Q: What does r2SCAN give for an Ir(Ti) center in rhombohedral TiBaO3?
A: The minimum Ir–O interatomic distance in charge state -1 is 2.07 Å and the displacement of Ir from the lattice site in charge state -1 is 0.11 Å.